Calculated properties

| formula | symmetry | case | method | remark | result |
|---|---|---|---|---|---|
| InN | - | (110) slab, around 8 Å in thickness | RPBE | - | work function φ 4.2 eV |
| Li2SnN2 (10-11) surface | P-3m1, no. 164 | 10.0 Å thick film | HSE06@PBE | - | ionisation energy 3.9 eV |
| CuPd | R-3m | - | DFT-PBEsol | - | unit cell dimension a 4.190 Å; lattice parameter c 5.130 Å; mass density 10.86 g cm⁻³; average nearest-neighbour interatomic distance 2.565 Å; average distance between Pd and its 8 nearest neighbours 2.566 Å |
| Hf2SSe2Te | Pm | sheet, 2 layers | PBE+D3(BJ) | doubtful | mean density of states in a window of roughly ±0.2 eV centred on EF 0.099 states/eV per atom |
| In4Al2P5As | Pm | - | PBE+D3 | - | calculated band gap Eg 0.9 eV |
| ScInGe2O7 | C2, no. 5 | - | DFT-PBE | - | incompressibility 134 GPa |
| Sn2SeS3 | - | neutral S-on-Se antisite in a sheet, 36-atom cell | DFT-r2SCAN | - | electron affinity χ 5.3 eV |
| In2Ga2As3Sb | R3m, no. 160 | Si_Ga defect (site 2 of 2), 1 out of 8 | DFT-PBE | doubtful: it includes the strain energy of another functional's geometry | energy of substitution 1.2 eV |